First-principles data

formula, case, theory, remark, intrinsic-atomic-orbital (IAO) charge of O (ground state) [e]
nitrided SiO2/Si(001), O atom (bonded to 2 Si at 1.62 Å with an angle of 149°; 5.3 Å into the amorphous SiO2 from the interface) in a stack, hybrid DFT (HSE06), one small model of the interface, -0.92